First-principles data

[MPB, on r2SCAN with the gap of HSE06] Zn3Al2Te6 in R3, gap: HSE06, wavelength: 560, height: 112: minimum pitch between two waveguides at 560 nm = 494 nm